[r2SCAN0] EuZn2P2 [P-3m1]: spin moment per Eu atom = 6.92 μB
[vdW-DF-cx] rock-salt EuO: spin moment per Eu atom = 6.53 μB [expt.: ordered moment = 6.9 μB (rock salt, for Eu)]
[revPBE+D3] EuWO4 [I41/a] (remark: D3 may have made this false): spin moment per Eu atom = 6.61 μB, spin moment per W atom = 0.07 μB
[AM05] rock-salt EuSe [Fm3̄m]: spin moment per Eu atom = 6.72 μB [expt.: ordered moment = 6.96 μB (NaCl type, for Eu, extrapolated to 0 K)]
[RPBE] Eu [Im3̄m]: spin moment per Eu atom = 7.23 μB [expt.: Eu (bcc, Im-3m): ordered moment = 5.9 μB (for Eu, neutron diffraction)]
[r2SCANh] EuIr2Si2 [I4/mmm]: spin moment per Eu atom = 6.77 μB
[PBE0] EuRu4Sb12 [Im-3]: spin moment per Eu atom = 6.97 μB
[B3LYP] KEuGeS₄ [P2₁]: spin moment per Eu atom = 6.24 μB
[PBEsol] KEuSiS₄ [P2₁]: spin moment per Eu atom = 6.34 μB
[RPBE] cubic EuF₂: spin moment per Eu atom = 6.80 μB
[optB88-vdW] EuPO₄ [P2₁/c]: spin moment per Eu atom = 6.08 μB
[revPBE] Eu₃S₄ [I4̄3d]: spin moment per Eu atom = 6.46 μB